DFT results

Task: estimate the r²SCAN+rVV10 result for triclinic Ba2Te3 (P-1).
Answer: electrons per atom (filled shells, Ba 5p) 6.0, band centre from the valence band top (filled shells, Ba 5p) -13.22 eV, electrons per atom (filled shells, Te 5s) 1.9, band centre from the valence band top (filled shells, Te 5s) -10.17 eV, electrons per atom (filled shells, Te 5p) 5.0 and band centre from the valence band top (filled shells, Te 5p) -1.76 eV

Task: estimate the DFT (r2SCAN) result for tetragonal PdRuTi2Sb2 (I-42d).
Answer: electrons per atom (filled shells, Sb 5s) 1.5, band centre from the valence band top (filled shells, Sb 5s) -10.01 eV, electrons per atom (filled shells, Sb 5p) 3.7 and band centre from the valence band top (filled shells, Sb 5p) -3.41 eV

Q: What does DFT (r2SCAN) give for tetragonal GaPdAu2 (P4/mmm)?
A: The electrons per atom (filled shells, Ga 4p) is 2.2 and the band centre from the Fermi level (filled shells, Ga 4p) is -4.64 eV.

Q: What does DFT (r2SCAN) give for trigonal RuK3O5 (P3121)?
A: The electrons per atom (filled shells, K 3p) is 5.9, the band centre from the valence band top (filled shells, K 3p) is -12.77 eV, the electrons per atom (filled shells, Ru 4d) is 5.2, the band centre from the valence band top (filled shells, Ru 4d) is -6.02 eV, the electrons per atom (filled shells, O 2p) is 4.8 and the band centre from the valence band top (filled shells, O 2p) is -2.90 eV.

Task: estimate the DFT (r2SCAN) result for tetragonal Pd12VY3 (P4/mmm).
Answer: electrons per atom (filled shells, Y 4d) 2.0, band centre from the Fermi level (filled shells, Y 4d) -2.86 eV, electrons per atom (filled shells, V 3d) 3.6, band centre from the Fermi level (filled shells, V 3d) -2.03 eV, electrons per atom (filled shells, Pd 4d) 9.3 and band centre from the Fermi level (filled shells, Pd 4d) -2.75 eV

Task: estimate the DFT (r2SCAN) result for orthorhombic Ga8Cu3Pt2 (Cmmm).
Answer: electrons per atom (filled shells, Pt 5d) 8.9, band centre from the Fermi level (filled shells, Pt 5d) -4.19 eV, electrons per atom (filled shells, Cu 3d) 9.7, band centre from the Fermi level (filled shells, Cu 3d) -3.72 eV, electrons per atom (filled shells, Ga 4s) 1.1 and band centre from the Fermi level (filled shells, Ga 4s) -6.86 eV

Q: What does DFT (r2SCAN) give for Rh3SiB (P21/m)?
A: The electrons per atom (filled shells, Rh 4d) is 8.3, the band centre from the Fermi level (filled shells, Rh 4d) is -3.06 eV, the electrons per atom (filled shells, Si 3p) is 2.6, the band centre from the Fermi level (filled shells, Si 3p) is -4.50 eV, the electrons per atom (filled shells, B 2p) is 2.3 and the band centre from the Fermi level (filled shells, B 2p) is -5.20 eV.

Q: What does DFT (r2SCAN) give for monoclinic Ga2La4Ge5 (P2/m)?
A: The electrons per atom (filled shells, La 5d) is 2.1, the band centre from the Fermi level (filled shells, La 5d) is -2.09 eV, the electrons per atom (filled shells, La 4f) is 0.1, the band centre from the Fermi level (filled shells, La 4f) is -1.57 eV, the electrons per atom (filled shells, Ga 4s) is 1.0 and the band centre from the Fermi level (filled shells, Ga 4s) is -6.85 eV.